First-principles data

Task: estimate the r2SCAN ΔSCF on r2SCAN+rVV10 geometries result for a B atom (in B2H6; bonded to 4 H, and to Zr of the surface) of reacted B2H6 (rearranged) on ($\bar{1}$11)-oriented monoclinic ZrO$_2$ after surface hydroxylation (4.5 × 10¹⁴ OH/cm² in bridging sites) (surface coverage 0.75 nm⁻²) (remark: its lab check passed, but had no case like this; other products may be lower).
Answer: B 1s BE (vs. E$_{vac}$ of the adsorbate-free surface, one-point calibration to experiment) 193.38 eV

Q: What does r²SCAN give for a Ga atom (bonded to 4 O; 2.40 Å from the defect) at interstitial H (charge -1; as a hydroxyl; nearest metals Ga at 2.4 Å, In at 2.4 Å, Zn at 2.4 Å, In at 2.7 Å and Ga at 3.4 Å) in a-InGaZnO$_4$ (cooling rate 3 K/ps) (remark: such values missed their lab check; a learned potential made the glass; metals trap two of the electrons, and in HSE06 such forms are almost never as stable as charge +1; includes a lasting rearrangement of the glass)?
A: The gallium-71 quadrupolar coupling C_Q is -24.1 MHz and the electric-field-gradient (EFG) asymmetry η is 0.76.

Q: What does B2GP-PLYP-D3(BJ)//ωB97X-D3(BJ) give for gaseous TaCl(OEt) (name: chloro(ethoxo)tantalum) (remark: not checked against measurements; a ground state's spin is unsure)?
A: The IP_vert is 7.23 eV, the adiabatic ionization energy (AIE) is 7.01 eV, the vertical electron affinity is 0.76 eV, the electron affinity (adiabatic) is 0.84 eV and the VDE of the anion is 1.13 eV.

Task: estimate the r2SCAN+SOC result for YRu2Ge2 (I4/mmm) (r2SCAN structure).
Answer: v$_F$ (Fermi-surface average) 5.71 ×10⁵ m/s

Q: What does HSE06 give for a Si dangling bond (backed by three C) near the interface of SiO2 on the polar faces of 4H-SiC (0.8 Å into the 4H-SiC from interface 1, the Si face, (0001), of 4H-SiC against SiO2, total charge 0, reaction: Si• + HCl → Si-Cl + H) (remark: one path at one site in one model; the released atom ends up bonded, not free; an end point may not be fully relaxed; the reactants have a lower arrangement; not checked against measurements)?
A: The E$_a$,fwd is 1.47 eV and the energy of the final state relative to the initial state is -0.95 eV.

Q: What does PBEsol + Boltzmann transport give for L10 TiAl(111) with one adsorbed C atom per cell (surface cell area 111 Å²) (remark: the same calculation in r2SCAN missed its lab check on pure metals)?
A: The drift-momentum loss fraction 1 − p on electron scattering (specular = 0) is 0.923, the ⟨Δρ·d⟩ per surface, average over current directions, thick film is 16.40 μΩ cm nm, the dρ/d(1/t) per surface in the thick-film limit, J ∥ [1$\bar{1}$0] is 12.65 μΩ cm nm, the dρ/d(1/t) per surface in the thick-film limit, J ∥ [11$\bar{2}$] is 20.15 μΩ cm nm, the per-defect diffuse scattering cross section is 8.8 Å² and the rise in ρd above the clean-surface value, normalised to one defect per nm² is 1.55 μΩ cm nm.

Q: What does transition-state theory on r2SCAN+rVV10 give for the reaction SnCl4(g) + H* → SnCl3* + HCl(g) (exchange with a surface group; the two bonds swap partners) at a surface Si atom on hydrogen-covered (111) surface of silicon (in-plane supercell area of 1.15 nm²) (remark: not checked against measurements; other bonds change too)?
A: The common logarithm of the reaction rate in s⁻¹ per open site under 1 Torr of reactant gas at 400 °C is -8.9, the common logarithm of the reaction rate in s⁻¹ per open site under 1 Torr of reactant gas at 600 °C is -6.4, the common logarithm of the reaction rate in s⁻¹ per open site under 1 Torr of reactant gas at 800 °C is -4.7, the common logarithm of the reaction rate in s⁻¹ per open site under 1 Torr of reactant gas at 1000 °C is -3.6, the common logarithm of the rate coefficient in s⁻¹ for reaction from the adsorbed state at T = 400 °C is 0.1 and the common logarithm of the rate coefficient in s⁻¹ for reaction from the adsorbed state at T = 600 °C is 3.0.

Task: estimate the r2SCAN + Boltzmann transport result for pristine, atomically flat bcc Mo(100) (surface cell area 159 Å²) (remark: this method missed its lab check; the bare face reconstructs in this cell).
Answer: drift-momentum loss fraction 1 − p on electron scattering (specular = 0) 0.631, surface-scattering contribution to the resistivity–thickness product per surface, thick-film limit 8.07 μΩ cm nm, degree of diffuse electron scattering 1 - p without relaxation (0 when purely specular) 0.665 and (ρ$_{film}$ − ρ$_0$)·t/2 for a thick film with two identical, totally diffuse surfaces 12.79 μΩ cm nm

Task: estimate the ωB97M-V//ωB97X-D3(BJ) result for the gas-phase dissociation SnEt4⁺ → SnEt3 + C2H5⁺ (remark: not checked against measurements).
Answer: reaction energy for dissociation at 0 K 2.82 eV

Q: What does ωB97M(2)//PBE0-D3(BJ) give for the gas-phase reaction ZrEt4 + NH3 → ZrEt3(NH2) + C2H6 (remark: not checked against measurements)?
A: The 298 K reaction enthalpy is -125.4 kJ/mol.

Q: What does r2SCAN-D4//ωB97X-D3(BJ) give for the gas-phase dissociative electron attachment e⁻ + B(OH) → B⁻ + OH (remark: not checked against measurements)?
A: The thermochemical threshold at 0 K is 6.06 eV.

Q: What does ωB97M-V//ωB97X-D3(BJ) give for gaseous tBuBr (name: tert-butyl bromide)?
A: The contribution of bromine 4p atomic orbitals to the molecular orbital that loses an electron on vertical ionization is 92 %, the contribution of carbon 2p atomic orbitals to the molecular orbital that loses an electron on vertical ionization is 4 % and the √⟨r²⟩ of the orbital emptied upon vertical ionization is 1.5 angstrom.